Computed values

According to r²SCAN+rVV10, Si2H6 on amorphous HfO2 with 6.7 OH/nm² (undissociated, 0.84 molecules/nm²) (remark: one small patch, and a learned potential made the glass) has a shortest interfacial H-Hf bond, adsorbate H to substrate Hf of 2.54 Å, a largest change in Si–H bond distance upon adsorption of 0.007 Å and a largest Si-Si bond length change, adsorbed minus free molecule of 0.005 Å.